DFT results

orthorhombic BaPtZn3 (space group Cmc2_1) was studied in MACE-MPA-0 (machine-learned potential), where its minimum optical phonon frequency ω_min at the Γ point (imaginary modes negative) equals 31.56 cm-1.
triclinic Pd13Sn2 (space group P-1) was studied in DFT-PBEsol, where its minimum optical phonon frequency ω_min at the Γ point (imaginary modes negative) equals 82.17 cm-1.
rhombohedral Co3NiO8 (space group R-3m) was studied in rVV10, where its minimum optical phonon frequency ω_min at the Γ point (imaginary modes negative) equals 199.5 cm-1.
tetragonal B2CRh2Th (space group I4/mmm) was studied in MACE-MPA-0 (machine-learned potential), where its minimum optical phonon frequency ω_min at the Γ point (imaginary modes negative) equals 77.98 cm-1.
Within PET-OMAD-S (machine-learned potential), tetragonal MoTa5W4 (space group P4/mmm) is found to have a minimum optical phonon frequency ω_min at the Γ point (imaginary modes negative) of 37.66 cm-1.
Within DFT-PBEsol, trigonal Al2GaN2P (space group P3m1) is found to have a minimum optical phonon frequency ω_min at the Γ point (imaginary modes negative) of 107.7 cm-1.
Sr3In4Ge2 (space group C2/m) was studied in PET-OMAD-S (machine-learned potential), where its minimum optical phonon frequency ω_min at the Γ point (imaginary modes negative) equals 48.44 cm-1.
Within rVV10, monoclinic Au3O6Tl (space group C2/m) is found to have a minimum optical phonon frequency ω_min at the Γ point (imaginary modes negative) of 35.84 cm-1.
Pt3Ag2 (space group I4/mmm) was studied in DFT-PBEsol, where its minimum optical phonon frequency ω_min at the Γ point (imaginary modes negative) equals 60.70 cm-1.
Within DFT-PBEsol, orthorhombic Co5Ga6Mn (space group Immm) is found to have a minimum optical phonon frequency ω_min at the Γ point (imaginary modes negative) of 102.9 cm-1.
Within rigid-ion Morse (force field), orthorhombic Ca2O3Zn (space group Cmc2_1) is found to have a minimum optical phonon frequency ω_min at the Γ point (imaginary modes negative) of 111.2 cm-1.
orthorhombic BaCaCdSb2 (space group Cmc2_1) was studied in PET-OMat-S (machine-learned potential), where its minimum optical phonon frequency ω_min at the Γ point (imaginary modes negative) equals 46.46 cm-1.
Within DFT-PBEsol, ZrRu2Si2 (space group I4/mmm) is found to have a minimum optical phonon frequency ω_min at the Γ point (imaginary modes negative) of 103.8 cm-1.
Within DFT-PBEsol, trigonal C4Mo2TaW (space group P3m1) is found to have a minimum optical phonon frequency ω_min at the Γ point (imaginary modes negative) of 117.4 cm-1.
Within DFT-PBEsol, monoclinic Bi5Sn2Sr4 (space group P2/m) is found to have a minimum optical phonon frequency ω_min at the Γ point (imaginary modes negative) of 34.57 cm-1.
hexagonal Co7Fe (space group P-6m2) was studied in DFT-PBEsol, where its minimum optical phonon frequency ω_min at the Γ point (imaginary modes negative) equals 53.12 cm-1.